1. subsurface O_i beneath Al/Ni-terminated NiAl(110), energetically most favourable site 2.15–4.3 Å into the slab, at 1.4 O atoms per square nanometre: rev-vdW-DF2 (remark: this method missed its lab check on pure metals) O absorption energy relative to H$_{2}$O(g) − H$_{2}$(g) (negative if exothermic) 1.16 eV, relative energy vs. surface O 2.00 eV
2. subsurface interstitial H under the Si-terminated CoSi2(111) surface, 2.0 H atoms/nm², most stable site up to 2.58 Å deep: BEEF-vdW on rescaled rev-vdW-DF2 geometries (remark: the same calculation in rev-vdW-DF2 missed its lab check on pure metals; the thin clean slab is slightly more stable with its upper planes slid) E$_{abs}$(H) vs. ½ H$_{2}$(g) (exothermic if < 0) 0.95 eV, relative energy vs. surface H 1.16 eV
3. carbon interstitial in the subsurface region of Ru(0001), C coverage of 1.7 atoms/nm², most favorable site at most 2.15 Å beneath the surface: rev-vdW-DF2 (remark: this method missed its lab check on pure metals) reaction energy for CH$_{4}$(g) → C(absorbed) + 2 H$_{2}$(g) (negative if exothermic) 2.31 eV, relative energy vs. surface C 1.18 eV
4. oxygen interstitial in the subsurface region of Nb(110), energetically most favourable site 2.15–4.3 Å into the slab, at 1.6 O atoms per square nanometre: BEEF-vdW on rescaled rev-vdW-DF2 geometries (remark: the same calculation in rev-vdW-DF2 missed its lab check on pure metals) O absorption energy relative to H$_{2}$O(g) − H$_{2}$(g) (negative if exothermic) -1.37 eV, relative energy vs. surface O 1.01 eV
5. sulfur interstitial in the subsurface region of tetragonal MoSi$_{2}$(112) (Si-terminated), energetically most favourable site 2.15–4.3 Å into the slab, at 1.2 S atoms per square nanometre: RPBE on rescaled rev-vdW-DF2 geometries (remark: the same calculation in rev-vdW-DF2 missed its lab check on pure metals; metastable, as a structure with a displaced host atom lies over 1 eV lower) S absorption energy relative to H$_{2}$S(g) − H$_{2}$(g) (negative if exothermic) 5.60 eV, relative energy vs. surface S 6.53 eV
6. Al-terminated θ-CuAl$_{2}$(001) with subsurface interstitial C, energetically most favourable site 2.15–4.3 Å into the slab, at 1.4 C atoms per square nanometre: RPBE on rescaled rev-vdW-DF2 geometries (remark: the same calculation in rev-vdW-DF2 missed its lab check on pure metals) reaction energy for CH$_{4}$(g) → C(absorbed) + 2 H$_{2}$(g) (negative if exothermic) 2.93 eV, relative energy vs. surface C 0.53 eV
7. subsurface interstitial N under the stepped Ir(211) surface, 1.4 N atoms/nm², most stable site 2.15 to 4.3 Å deep: rev-vdW-DF2 (remark: this method missed its lab check on pure metals) absorption energy of N relative to NH$_{3}$(g) − 3/2 H$_{2}$(g) (negative = exothermic) 3.49 eV, relative energy vs. surface N 3.28 eV
8. nitrogen interstitial in the subsurface region of W(110), energetically most favourable site 2.15–4.3 Å into the slab, at 1.8 N atoms per square nanometre: rev-vdW-DF2 (remark: this method missed its lab check on pure metals) absorption energy of N relative to NH$_{3}$(g) − 3/2 H$_{2}$(g) (negative = exothermic) 1.96 eV, relative energy vs. surface N 3.09 eV
9. subsurface O interstitial at the Si-terminated NiSi$_{2}$(111) surface, energetically most favourable site 2.58–5.16 Å into the slab, at 2.0 O atoms per square nanometre: RPBE on rescaled rev-vdW-DF2 geometries (remark: the same calculation in rev-vdW-DF2 missed its lab check on pure metals; a whole plane shifted sideways, so it may depend on the slab's size) O absorption energy relative to H$_{2}$O(g) − H$_{2}$(g) (negative if exothermic) 1.62 eV, relative energy vs. surface O 1.31 eV
10. subsurface interstitial C under the stepped Mo(321) surface, 1.8 C atoms/nm², most stable site 2.15 to 4.3 Å deep: rev-vdW-DF2 (remark: this method missed its lab check on pure metals) reaction energy for CH$_{4}$(g) → C(absorbed) + 2 H$_{2}$(g) (negative if exothermic) 2.22 eV, relative energy vs. surface C 1.23 eV
11. nitrogen interstitial in the subsurface region of Rh(110), N coverage of 1.6 atoms/nm², most favorable site at most 2.15 Å beneath the surface: rev-vdW-DF2 (remark: this method missed its lab check on pure metals) absorption energy of N relative to NH$_{3}$(g) − 3/2 H$_{2}$(g) (negative = exothermic) 1.45 eV, relative energy vs. surface N 0.88 eV
12. subsurface interstitial H under the Co/Si-terminated CoSi(100) surface, 1.3 H atoms/nm², most stable site up to 2.15 Å deep: BEEF-vdW on rescaled rev-vdW-DF2 geometries (remark: the same calculation in rev-vdW-DF2 missed its lab check on pure metals; the clean slab may be magnetic) E$_{abs}$(H) vs. ½ H$_{2}$(g) (exothermic if < 0) 0.83 eV
13. subsurface N_i beneath Ni/Si-terminated NiSi(111), axes b < a < c, 1.3 N atoms/nm², most stable site 2.15 to 4.3 Å deep: rev-vdW-DF2 (remark: this method missed its lab check on pure metals) absorption energy of N relative to NH$_{3}$(g) − 3/2 H$_{2}$(g) (negative = exothermic) 1.97 eV, relative energy vs. surface N 1.84 eV
14. subsurface N_i beneath Al/Ir-terminated IrAl(110), N coverage of 2.0 atoms/nm², most favorable site at most 2.15 Å beneath the surface: BEEF-vdW on rescaled rev-vdW-DF2 geometries (remark: the same calculation in rev-vdW-DF2 missed its lab check on pure metals) absorption energy of N relative to NH$_{3}$(g) − 3/2 H$_{2}$(g) (negative = exothermic) 3.37 eV, relative energy vs. surface N 2.15 eV
15. nitrogen interstitial in the subsurface region of Cu(111), energetically most favourable site 2.15–4.3 Å into the slab, at 2.0 N atoms per square nanometre: RPBE on rescaled rev-vdW-DF2 geometries (remark: the same calculation in rev-vdW-DF2 missed its lab check on pure metals) absorption energy of N relative to NH$_{3}$(g) − 3/2 H$_{2}$(g) (negative = exothermic) 3.17 eV, relative energy vs. surface N 0.66 eV
16. subsurface N interstitial at the Al-terminated RuAl(100) surface, energetically most favourable site 2.15–4.3 Å into the slab, at 1.4 N atoms per square nanometre: r2SCAN+rVV10 on rescaled rev-vdW-DF2 geometries (remark: the same calculation in rev-vdW-DF2 missed its lab check on pure metals) absorption energy of N relative to NH$_{3}$(g) − 3/2 H$_{2}$(g) (negative = exothermic) 1.36 eV, relative energy vs. surface N 1.06 eV
17. subsurface interstitial O under the ferromagnetic Co(0001) surface, energetically most favourable site 2.15–4.3 Å into the slab, at 2.1 O atoms per square nanometre: RPBE on rescaled rev-vdW-DF2 geometries (remark: the same calculation in rev-vdW-DF2 missed its lab check on pure metals) O absorption energy relative to H$_{2}$O(g) − H$_{2}$(g) (negative if exothermic) 2.65 eV, relative energy vs. surface O 2.65 eV
18. subsurface O interstitial at the Al-terminated Al$_{3}$Ta(110) surface, energetically most favourable site 2.15–4.3 Å into the slab, at 1.4 O atoms per square nanometre: r2SCAN+rVV10 on rescaled rev-vdW-DF2 geometries (remark: the same calculation in rev-vdW-DF2 missed its lab check on pure metals) O absorption energy relative to H$_{2}$O(g) − H$_{2}$(g) (negative if exothermic) 0.67 eV, relative energy vs. surface O 2.33 eV
19. carbon interstitial in the subsurface region of Pd(111), C coverage of 1.7 atoms/nm², most favorable site at most 2.15 Å beneath the surface: r2SCAN+rVV10 on rescaled rev-vdW-DF2 geometries (remark: the same calculation in rev-vdW-DF2 missed its lab check on pure metals) reaction energy for CH$_{4}$(g) → C(absorbed) + 2 H$_{2}$(g) (negative if exothermic) 1.26 eV, relative energy vs. surface C -0.68 eV
20. subsurface interstitial O under the Al/Sc-terminated Al3Sc(111) surface, 1.1 O atoms/nm², most stable site up to 2.15 Å deep: r2SCAN+rVV10 on rescaled rev-vdW-DF2 geometries (remark: the same calculation in rev-vdW-DF2 missed its lab check on pure metals) O absorption energy relative to H$_{2}$O(g) − H$_{2}$(g) (negative if exothermic) -1.10 eV, relative energy vs. surface O 1.26 eV
21. subsurface C interstitial at the Si-terminated TaSi$_{2}$(10$\bar{1}$2) surface, C coverage of 1.0 atoms/nm², most favorable site at most 2.15 Å beneath the surface: r2SCAN+rVV10 on rescaled rev-vdW-DF2 geometries (remark: the same calculation in rev-vdW-DF2 missed its lab check on pure metals) reaction energy for CH$_{4}$(g) → C(absorbed) + 2 H$_{2}$(g) (negative if exothermic) 2.54 eV, relative energy vs. surface C 0.46 eV
22. subsurface N interstitial at the Si-terminated ZrSi$_{2}$(021) surface, axes c < a < b, 1.6 N atoms/nm², most stable site 2.58 to 5.16 Å deep: RPBE on rescaled rev-vdW-DF2 geometries (remark: the same calculation in rev-vdW-DF2 missed its lab check on pure metals) absorption energy of N relative to NH$_{3}$(g) − 3/2 H$_{2}$(g) (negative = exothermic) 2.37 eV, relative energy vs. surface N 2.20 eV
23. oxygen interstitial in the subsurface region of Al(111), energetically most favourable site 2.15–4.3 Å into the slab, at 2.0 O atoms per square nanometre: BEEF-vdW on rescaled rev-vdW-DF2 geometries (remark: the same calculation in rev-vdW-DF2 missed its lab check on pure metals) O absorption energy relative to H$_{2}$O(g) − H$_{2}$(g) (negative if exothermic) -1.06 eV, relative energy vs. surface O 0.90 eV
24. subsurface F_i beneath Al/Co-terminated CoAl(110), F coverage of 1.5 atoms/nm², most favorable site at most 2.15 Å beneath the surface: r2SCAN+rVV10 on rescaled rev-vdW-DF2 geometries (remark: the same calculation in rev-vdW-DF2 missed its lab check on pure metals; the slab may have a lower magnetic state) F absorption energy relative to gas-phase HF − ½ H$_{2}$ (negative = exothermic) 3.27 eV, relative energy vs. surface F 4.30 eV
25. subsurface interstitial H under the Al-terminated Al3Ti(110) surface, 1.4 H atoms/nm², most stable site up to 2.15 Å deep: rev-vdW-DF2 (remark: this method missed its lab check on pure metals) E$_{abs}$(H) vs. ½ H$_{2}$(g) (exothermic if < 0) 0.10 eV, relative energy vs. surface H 0.25 eV
26. subsurface interstitial H under the Ni-terminated δ-Ni2Si(100) surface, axes b < a < c, 1.9 H atoms/nm², most stable site 2.15 to 4.3 Å deep: RPBE on rescaled rev-vdW-DF2 geometries (remark: the same calculation in rev-vdW-DF2 missed its lab check on pure metals; the clean slab may be magnetic) E$_{abs}$(H) vs. ½ H$_{2}$(g) (exothermic if < 0) 0.96 eV
27. subsurface interstitial O under the Si-terminated tetragonal WSi2(112) surface, 1.2 O atoms/nm², most stable site 2.15 to 4.3 Å deep: RPBE on rescaled rev-vdW-DF2 geometries (remark: the same calculation in rev-vdW-DF2 missed its lab check on pure metals) O absorption energy relative to H$_{2}$O(g) − H$_{2}$(g) (negative if exothermic) 3.16 eV, relative energy vs. surface O 3.84 eV
28. subsurface interstitial N under the Si-terminated C54-TiSi2(111) surface, axes a < b < c, 1.5 N atoms/nm², most stable site 2.15 to 4.3 Å deep: r2SCAN+rVV10 on rescaled rev-vdW-DF2 geometries (remark: the same calculation in rev-vdW-DF2 missed its lab check on pure metals; the clean surface is partly reconstructed) absorption energy of N relative to NH$_{3}$(g) − 3/2 H$_{2}$(g) (negative = exothermic) 1.28 eV, relative energy vs. surface N 1.63 eV